Computed values

## KTaSe2 (P63/mmc)
HSE results
formation energy: -1.06 eV/atom

## Ba4 In1 O12 Sb2 Sn1(0001) surface (R-3m)
GGA-PBEsol results
WF: 5.04 eV

## NiGeO3 (P21/c), compare: mixture
LDA against the same mixture relaxed again results
LDA energy relative to the mixture of competing phases: 85 meV atom⁻¹

## Sr7Sn2Bi2 (R-3m)
r²SCAN results
elastic shear modulus: 15 GPa
elastic modulus (E): 37 GPa

## Hf2Al4C5 (R-3m), gap: HSE06, wavelength: 248, period: 100, width: 30, height: 150
an index that was given by hand results
remark: a lower bound, with an index that was given by hand
wire-grid extinction ratio (ER) at λ = 248 nm: 66.1 dB

## Cu2Mg2CdTe4 (copper magnesium cadmium telluride) (P-3m1), (10-11) facet
r2SCAN+rVV10 results
γ_surf: 0.42 J/m²

## As1 B6 Si2 (Ccce)
r2SCAN+rVV10 results
crystallographic density D_x: 3.02 g/cm^3
cohesive energy (E_coh): 5.74 eV/atom

## RaNiO3 (radium nickel oxide) (P63/mmc), temperature: 300
Boltzmann equation in r2SCAN results
directionally averaged lattice thermal conductivity κ_L at 300 K from the r2SCAN phonon BTE: 21.39 W m-1 K-1
smallest principal value of the lattice thermal conductivity tensor at 300 K calculated with the r²SCAN functional: 3.49 W m-1 K-1
maximum-to-minimum directional phonon thermal conductivity ratio at 300 K from the r²SCAN functional: 16.4
mean phonon Γ/ω (r2SCAN, 300 K): 1.2 %
off-diagonal share of the lattice thermal conductivity at 300 K from r2SCAN Boltzmann transport: 0.83 %

## As1 Li1 Ni1 O4 (P2/c)
r2SCAN+U results
maximum local moment m_max: 1.69 Bohr magnetons
saturation magnetisation μ_0M_s: 0.00 T
energy gain of the FM state over the most stable alternative spin configuration: -6 meV per magnetic atom

## Al1 B6 O18 Sr6 Y1 (R-3)
r²SCAN results
maximum directional lattice thermal conductivity at 300 K from the Boltzmann transport equation with r2SCAN: 2.57 W m-1 K-1

## HfTi2N3 (hafnium titanium nitride) (P-3m1)
r²SCAN results
average volume per atom: 10.2 Å3/atom

## intermetallic NaAu2Tl (Cmcm)
r²SCAN results
crystallographic density D_x: 10.50 g/cm^3
E_compound − E_competing phases: 99 meV atom⁻¹
cohesive energy (E_coh): 2.69 eV/atom
electronic DOS g(E_F): 0.36 per eV per atom

## intermetallic HfTaAl6 (P4/mmm), spin-orbit: if heavy
the Boltzmann equation for a metal (r2SCAN, scaled by Ziman's formula, with PBEsol's spin-orbit correction) results
r2SCAN Ziman electron-phonon resistivity at 77 K, SOC-corrected where applicable: 1.77 μΩ cm

## Li3SnTe (P4/nmm)
GGA-PBEsol results
formation energy: -0.71 eV/atom

## Rb4Cu3MgF12 (rubidium copper magnesium fluoride) (Im-3)
HSE results
calculated E_gap: 4.12 eV

## Cl1 S3 Y3 (Pm-3m)
r²SCAN results
formation energy: -2.04 eV/atom